Crystal  Symmetry  System  Method  Result
PtO  P42/mmc  (101) surface, 10.7 Å film  DFT-PBEsol  mean distance to the nearest neighbour 2.002 Å; distance between the film's outermost nuclei 9.156 Å; shortest distance between two atoms 1.956 Å
Fe1 Ni4 Pd2  C2/m  (100) face, thickness t = 4.2 Å  DFT-PBEsol  work function 4.82 eV
Ge1 O4 Si1  P2₁  -  BLYP  formation energy -2.05 eV/atom
In2Te2S  Cm  -  PET-OMAD-S (machine-learned potential)  energy of mixing from In2Te3 and In2S3 in the Imm2 structure 21.72 meV/atom
ZnGeN2  R3m  (11-20) surface, 4.8 Å film  DFT-PBEsol  electron affinity 5.12 eV
Li2Ga  Cmcm  (010) surface, 18.7 Å film  DFT (LDA)  density of states within about 0.2 eV of the Fermi level 0.352 states/eV per atom
C1 N1 Ti4  I4̄m2  -  DFT (LDA)  density of states within about 0.2 eV of the Fermi level 0.532 states/eV per atom
LuIn2GaO6  R3  neutral In-on-Ga antisite, 40-atom cell, from the pure elements  MACE-MPA-0 (machine-learned potential)  formation energy 0.73 eV